First-principles data

crystal  case  functional  remark  quadrupole coupling C_Q of ⁶⁷Zn [MHz]  field-gradient asymmetry η
InGaZnO4 quenched into the amorphous state at 270 K ps⁻¹  Zn atom (bonded to 4 O; to 5 O without the defect; 2.47 Å from the defect) at interstitial H (charge -1; as a hydroxyl; nearest metals Zn at 2.5 Å, In at 2.5 Å, In at 2.7 Å, Zn at 2.7 Å and Zn at 2.8 Å)  r²SCAN  such values missed their lab check; a learned potential made the glass; the structure isn't a minimum in HSE06; it may ionize in a larger cell; metals trap two of the electrons, and in HSE06 such forms are almost never as stable as charge +1; includes a lasting rearrangement of the glass  -17.0  0.56